r2SCAN+rVV10 run on fluorinated monoclinic HfO2(001) surface with 7.6 bridging F atoms per nm², Hf atom (bonded to 3 N and 5 C, and to O and F of the surface) of intact adsorbed HfCp(NMe2)3, surface coverage 0.95 nm⁻² (remark: one of several forms of this termination; the surface is metastable, as it has a lower form) finished: Hf-N bond length (min) = 2.07 angstrom, largest bond length d(Hf–N) = 2.41 angstrom, Hf-C bond length (min) = 2.51 angstrom, largest bond length d(Hf–C) = 2.65 angstrom, d(Hf–O_surf) = 2.24 angstrom, d(Hf–F_surf) = 2.41 angstrom
r2SCAN+rVV10 run on (SH + H)/Ge(100)-(2×1) (one pair per dimer, all SH on one side of the row), Hf atom (in C6H18HfN3; bonded to 3 N, and to S of the surface) of the adsorbed product of the step S-H* + Hf(NMe2)4 → S-Hf(NMe2)3* + HNMe2, surface coverage 0.78 nm⁻² (remark: the product may have lower forms) finished: Hf-N bond length (min) = 2.00 angstrom, largest bond length d(Hf–N) = 2.01 angstrom, d(Hf–S_surf) = 2.51 angstrom, height relative to the topmost heavy atom of the surface before adsorption = 1.9 angstrom